Computed values

- In2GeSiO7 (Cm, #8), -1% biaxial strain in the (001) plane: PBEsol average volume per atom 12.3 Å³/atom
- Fe2PtCo intermetallic (I4/mmm, #139): PBE density of states within about 0.2 eV of the Fermi energy 1.011 states/eV per atom, average Fermi velocity 3.246 10⁵ m/s, electron spin polarization in an energy window around EF -40.24 %, maximum local spin moment 2.682 Bohr magnetons
- In5AlN6 (P31m): PET-OMAD-S (machine-learned potential) heat of formation -0.25 eV atom⁻¹
- cubic caesium silver bismuth chloride, -2.4% biaxial strain in the (111) plane: r²SCAN calculated Eg 2.11 eV; vs measured: unstrained Cs2AgBiCl6 (elpasolite (double perovskite), Fm-3m): band gap = 2.77 eV (powder, indirect)
- Cs2BiAsO4 (C2, #5): PBE (remark: doubtful) harmonic average of the effective mass of holes over crystal directions 3.510 m_e
- rubidium sodium gadolinium fluoride Rb2NaGdF6 (I4/m, #87): PBE+U maximum local spin moment 6.830 Bohr magnetons
- NbWS2Te2 (P3m1, #156): LDA density of states within about 0.2 eV of the Fermi energy 0.649 states/eV per atom
- TaPtS3Se, two-dimensional structure, +1% biaxial strain in its plane: r²SCAN E_vac − EF 5.00 eV
- zirconium molybdenum carbide Zr4MoC5 (R-3m, #166), +2.4% uniaxial strain along [0001]: PET-OMAD-S (machine-learned potential) average volume per atom 12.2 Å³/atom
- indium aluminum nitride In3Al5N8 (Cm, #8): PBEsol heat of formation -0.89 eV atom⁻¹
- lead cadmium telluride Pb3CdTe4 (Imma, #74), -2.4% biaxial strain in the (100) plane: PET-OMAD-S (machine-learned potential) energy relative to the unstrained structure 15.14 meV atom⁻¹, ⟨σ∥⟩ (tension positive) -3.414 GPa
- In2Al4P3As3 (Cm, #8): WC average volume per atom 23.6 Å³/atom
- lead metastannate (Amm2, #38), +1.5% biaxial strain in the (010) plane: LDA energy relative to the unstrained structure 4.687 meV atom⁻¹, ⟨σ∥⟩ (tension positive) 3.696 GPa
- diarsenic triselenide, two-dimensional structure, +0.8% uniaxial strain along a shortest lattice vector: PBEsol calculated smallest valence-to-conduction band gap at the same k-point 1.694 eV
- wurtzite indium monoantimonide, started as Cmc21: SevenNet-0 (machine-learned potential) relative energy (rocksalt phase = 0) -104.0 meV atom⁻¹
- cadmium magnesium selenide Cd2MgSe3 (P3m1, #156): PBE calculated smallest valence-to-conduction band gap at the same k-point 1.083 eV
- LaMnAsBi (I4/mmm, #139): PET-OMat-S (machine-learned potential) heat of formation -0.62 eV atom⁻¹
- hafnium zirconium titanium oxide HfZr2TiO8 (C222, #21), -1% uniaxial strain along [100]: rev-vdW-DF2 electron effective mass 0.85 m_e
- hafnium niobium oxide Hf3NbO8 (Pm-3m, #221), at 1.5 GPa: PBEsol lattice parameter along the a axis 5.013 Å, density 9.969 g/cm³, mean nearest-neighbour distance 2.162 Å, shortest bond length from O to its first coordination sphere 2.158 Å, maximum distance from O to its first-shell neighbors 2.175 Å, ΔV/V -0.533 %
- sodium monosulfide (P63/mmc, #194), at 8 GPa: PBEsol+D3(BJ) electron effective mass 0.26 m_e
- vanadium iron antimonide VFeSb (F-43m, #216): PBE+U νH 0.325, speed of sound (longitudinal, polycrystalline) 5.505 km/s, aggregate shear-wave velocity VS 2.801 km/s, elastic-constant Debye temperature TD 369.5 K
- calcite (calcium carbonate), +2.25% shear strain between [1-100] and [0001]: r²SCAN mean nearest-neighbour distance 1.503 Å, shortest bond length from O to its first coordination sphere 1.291 Å, maximum distance from O to its first-shell neighbors 1.291 Å
- LaCuSTe (P21/c, #14), -0.75% biaxial strain in the (010) plane: HSEsol calculated smallest valence-to-conduction band gap at the same k-point 1.012 eV
- Chevrel phase Mo6CaS8: PBEsol density 5.420 g/cm³, mean nearest-neighbour distance 2.421 Å, lattice parameter along the a axis 9.056 Å, lattice constant c 11.29 Å, Ca-site bond length averaged over the 8 nearest neighbours 2.956 Å; vs measured: a = 9.19, c = 11.29 Å (rhombohedral, hexagonal axes)
- indium scandium nitride InScN2 (P-4m2, #115), +1% biaxial strain in the (001) plane: PBEsol (remark: without LO-TO splitting) highest Γ-point phonon frequency 577 cm⁻¹
- lead tin selenide Pb2SnSe3 (Pmmm, #47): PBE average volume per atom 26.7 Å³/atom
- vacancy-ordered double perovskite cesium titanium(IV) chloride, at 4 GPa: r²SCAN lattice parameter along the a axis 9.729 Å, density 3.796 g/cm³, mean nearest-neighbour distance 2.583 Å, shortest bond length from Cs to its first coordination sphere 3.441 Å, maximum distance from Cs to its first-shell neighbors 3.441 Å, ΔV/V -16.07 %; vs measured: Cs2TiCl6 (Fm-3m) at ambient pressure: density = 3.28 g/cm³ (298 K); Cs2TiCl6 (K2PtCl6 type (J1_1), Fm-3m) at ambient pressure: a = 10.24 Å
- Ge2SnMgO4 (P4mm), at 3 GPa: rVV10 ΔV/V -8.200 %
- GaAl3P2Sb2 (P-4m2, #115), +2% biaxial strain in the (001) plane: r²SCAN+D3(BJ) harmonic average of the effective mass of holes over crystal directions 0.241 m_e, energy relative to the unstrained structure 6.542 meV atom⁻¹, ⟨σ∥⟩ (tension positive) 2.113 GPa
- 1T-hafnium(IV) selenide: LDA bulk modulus B 47 GPa
- Ce2ScLuO6 (P3m1): SevenNet-l3i5 (machine-learned potential) elastic stiffness constant C11 172.6 GPa, elastic stiffness constant C12 121.2 GPa, elastic stiffness constant C13 59.99 GPa, elastic stiffness constant C33 93.29 GPa, elastic stiffness constant C44 52.14 GPa
- silicon(IV) sulfide (P21/c, #14): PBE+D3(BJ) calculated Eg 2.92 eV